Simulation summary

compound; space group; system; theory; remark; substitution energy [eV]
tetragonal SrHfO3; I4/mcm; Bi substituting for Hf, 1 in 8; DFT-PBEsol; doubtful; 8.57
NaPt3O4; Pm-3n, cubic; C_O center, 1 in every 16 substituted; MS-PBEl; doubtful: it includes the strain energy of another functional's geometry; 2.33
HfGe2Si3N8; C2/m, monoclinic; In_Si center (6-fold site), 1 in every 6 substituted; DFT-r2SCAN; -; 4.34
Ga2Al4N3P3; Cm, monoclinic; Cd_Ga center (4-fold site), 1 in every 4 substituted; DFT-HSE06; doubtful: it includes the strain energy of another functional's geometry; 1.95
Zr3Pt2AuAl3; P31m; Pd substituting for Pt, 1 in 6; DFT-r2SCAN; -; 1.01
Ag5Bi2O6; P-31m, trigonal; Cu_Ag center (3-fold site), 1 in every 15 substituted; MS1; doubtful: it includes the strain energy of another functional's geometry; -0.10
Zr3AlN2; P6_3/mmc, hexagonal; Nb_Zr center (6-fold site), 1 in every 24 substituted; DFT-HSE06; -; 1.65
SrCuSF; P4/nmm, tetragonal; Se_F center, 1 in every 8 substituted; DFT-PBEsol; -; 7.06